When a Br atom (bonded to Zr, and to 2 Cu of the surface; one of 2 alike) of intact adsorbed ZrBr4 on pristine copper (111) substrate (adsorbed at a surface density of 1.14 × 10¹⁴ per cm²) is calculated with r²SCAN ΔSCF on r²SCAN+rVV10 geometries (remark: its lab check passed, but had no case like this), the core-level Br 3d5/2 binding energy (from the Fermi level, calibrated to one measured line) is 69.01 eV.
When the bcc Mo(110) / Ta-terminated CuAl2-type Ta2Si(110) junction (bottom layer named first, 10:3 surface-cell coincidence, residual strain ≤ 2%, close-packed rows at 1° to those of the preceding crystal) is calculated with RPBE (remark: the same calculation in r2SCAN missed its lab check; an idealized interface), the work of adhesion (between the lower Mo and the upper Ta2Si) is 3.52 J/m².
We ran rev-vdW-DF2//r²SCAN+rVV10 on the reaction Cd(CH3COO)* + F* → Cd vacancy + CdF(CH3COO)(g) at a top Cd atom (originally bonded to 7 F) on CdF2(111) (cell area 1.50 nm²) (remark: not checked against measurements) and found that its desorption energy of the etch product is 3.73 eV.
We ran a collision-limit estimate on ωB97M-V//PBE0-D3(BJ) on the gas-phase reaction GaCl → Ga + Cl (remark: not checked against measurements) and found that its log10 of an upper bound on the high-pressure rate constant in s⁻¹ (200 °C) is -36.1, its log10 of an upper bound on the high-pressure rate constant in s⁻¹ (300 °C) is -27.2 and its log10 of an upper bound on the high-pressure rate constant in s⁻¹ (400 °C) is -20.9.
We ran r²SCAN+rVV10 on Ti(OMe)4 adsorbed on bare Mo(110) (coverage 0.89 per nm², intact) and found that its shortest bond from adsorbate Ti to surface Mo is 2.64 Å, its shortest bond from adsorbate O to surface Mo is 2.14 Å, its largest change in Ti-O bond length on adsorption is 0.193 Å and its largest change in C-O bond length on adsorption is 0.016 Å.
We ran HSE06 on r²SCAN+rVV10 geometries on a freestanding (100)-oriented antipolar Pbca ZrO2 thin film with a thickness of 6 cation layers (Miller indices referred to a 10.1 × 5.3 × 5.1 Å cell, under -1.5% biaxial strain, clean surfaces) (remark: this method missed its lab check; the k-mesh can miss a band edge) and found that its ionisation energy (from the bulk band edge, mean of both faces) is 8.40 eV.
We ran PBEsol on HSE06 geometries on the Al-Al pair (Al_Si–Al_Si) in alpha-quartz silica (charge -1, spin 1/2, about C1 symmetry, nucleus: Al with 4 O at 1.70 to 1.82 Å, part of the defect, 1.82 Å from the atom with the most spin) and found that its quadrupole coupling eQVzz/h of ²⁷Al is 9.33 MHz and its net spin on the atom (in its Voronoi cell) is -0.007 electrons.
When an isolated neutral Se–Au atom pair (lowest-lying state found, measured from the free-atom dissociation limit) is calculated with scalar-relativistic PBE0 (remark: not checked against measurements), the interaction energy (0.35 Å apart) is 9196.9 eV, the interaction energy (0.4 Å apart) is 6330.5 eV, the interaction energy (0.45 Å apart) is 4468.5 eV, the interaction energy (0.5 Å apart) is 3184.2 eV, the interaction energy (0.6 Å apart) is 1677.2 eV and the interaction energy (0.7 Å apart) is 954.5 eV.
When RhSi growth on the Si-terminated (011) surface of MnP-type RhSi (lattice parameters b < a < c) by thermal ALD with [RhCl(CO)2]2 first and SiH3CH3 second (doses: 10 Pa for 2 s then 100 Pa for 10 s, with 5 s purges) is calculated with a mean-field microkinetic model on r²SCAN+rVV10//rev-vdW-DF2 (worse than guessing on published processes) (remark: this model missed its lab check; growth from the precursor alone may be false; the model has no sink for the precursor's carbon, so any that stays limits growth; some by-products' volatility is assumed; saturation is unsure, as dense layers rebuild the surface; self-limited growth, with solid C favoured), the net Rh growth per cycle (200 °C) is 3.7 atoms/nm² and the net Si growth per cycle (200 °C) is 3.7 atoms/nm².
When gaseous TiMeCl (name: chloro(methyl)titanium) is calculated with ωB97M-V//ωB97X-D3(BJ), the Ti 3d share of the orbital emptied by vertical ionization is 56 %, the Ti 4s share of the orbital emptied by vertical ionization is 35 %, the share of the orbital emptied by vertical ionization that lies outside the free atoms' occupied shells is 4 % and the root-mean-square radius of the orbital emptied by vertical ionization is 1.5 Å.
We ran RPBE//r²SCAN+rVV10 on initially clean rutile TiO2(110) with 2.6 adsorbed HF molecules per nm² (cell area 1.15 nm²) (remark: a rebuilt layer, which a real surface needn't reach; sensitive to the slab's thickness) and found that its shift of the vacuum level from the unmodified surface (against the potential deep in the slab) is 0.11 eV.
We ran r²SCAN+rVV10 on the reaction N-H* + Hf(MeCp)2Me(OMe) → N-Hf(MeCp)2Me* + MeOH (Hf(MeCp)2Me(OMe) = methoxo(methyl)bis(methylcyclopentadienyl)hafnium) at a full inhibitor layer of butanal (bound by butanal → C4H8O*; 0.9 per nm²) on amorphous Si3N4 with 4.3 NH2 and 4.3 NH per nm² (1.16 nm² cell) (remark: one patch of a glass that a learned potential made; the slab has a lower form) and found that its Bader charge of the reacting N atom at the transition state is -1.79 e, its Bader charge of the reacting H atom at the transition state is 0.57 e, its Bader charge of the reacting Hf atom at the transition state is 2.26 e and its Bader charge of the reacting O atom at the transition state is -1.23 e.